Calculated properties

KGe3As3 [Pnma, No. 62], arsenic on the germanium site (As_Ge) / the study of a defect in HSE06 (with r2SCAN's lattice and size correction) / HSE06 donor ionization energy 0.37 eV / HSE06 defect acceptor level above the VBM 1.20 eV / distance of the deepest charge transition level from the closer band edge, calculated with HSE06 0.37 eV
Zn4TeSe3 [R3m], Fe on Zn's site / the study of a defect in HSE06 (with r2SCAN+rVV10's lattice and size correction) / HSE06 donor ionization energy 1.55 eV / distance of the deepest charge transition level from the closer band edge, calculated with HSE06 0.01 eV
magnesium cadmium oxide MgCd7O8 [P3m1, No. 156], cobalt incorporated on the magnesium sublattice (Co_Mg) / the study of a defect in HSE06 (with r2SCAN's lattice and size correction) / HSE06 donor ionization energy 0.20 eV / distance of the deepest charge transition level from the closer band edge, calculated with HSE06 0.20 eV
MgHgZn2S4 [I-42m], interstitial Ni / the study of a defect in HSE06 (in r2SCAN's lattice) / HSE06 donor ionization energy 0.63 eV / distance of the deepest charge transition level from the closer band edge, calculated with HSE06 0.96 eV